The reaction [C4H9S]* + HfCl4 → Cl* + [C4H9S]HfCl3 at a full inhibitor layer of butanethiol (bound by BuSH → C4H9S* + H*; 0.7 per nm²) on a-SiO₂ in the dried state (surface concentration of free OH: 1.4/nm²) with Si sites that are strained and exposed (1.45 nm² cell, gas at 10 Pa) was studied in transition-state theory on ωB97M-V//r2SCAN+rVV10 (remark: not checked against measurements; one patch of a glass that a learned potential made; the slab has a lower form; with estimated vibrations), where its decadic logarithm of the rate coefficient in s⁻¹ for reaction out of the adsorbed state at 250 °C equals -3.7.

Within transition-state theory on rev-vdW-DF2//r2SCAN+rVV10, the reaction Mo(PhEt)2 → Mo(PhEt)* + PhEt (Mo(PhEt)2 = bis(ethylbenzene)molybdenum) at a full inhibitor layer of acetylacetone (enol) (bound by Hacac + NH2* → C5H7O2* + NH3; 3.4 per nm²) on amorphous Si₃N₄, surface groups: 4.3 NH₂/nm² + 4.3 NH/nm² (1.16 nm² cell, gas at 10 Pa) (remark: not checked against measurements; from a constrained structure, not a true saddle; its edge-sharing tetrahedra may be unusually reactive; its electronic state is in doubt; one patch of a glass that a learned potential made; the slab has a lower form; with estimated vibrations) is found to have a decadic logarithm of the rate coefficient in s⁻¹ for reaction out of the adsorbed state at 250 °C of -66.7.

Within transition-state theory on ωB97M-V//r2SCAN+rVV10, the reaction O-[C4H12NSi]* + HfCl4 → O-HfCl3* + [C4H12NSi]Cl at a full inhibitor layer of bis(dimethylamino)dimethylsilane (bound by SiMe2(NMe2)2 + H* → SiC4H12N* + C2H7N; 1.7 per nm²), less one molecule per cell, on amorphous HfO₂ with 6.7 OH/nm² (1.19 nm² cell, gas at 10 Pa) (remark: not checked against measurements; from a constrained structure, not a true saddle; one patch of a glass that a learned potential made; other bonds change too; with estimated vibrations) is found to have a decadic logarithm of the rate coefficient in s⁻¹ for reaction out of the adsorbed state at 250 °C of -5.6.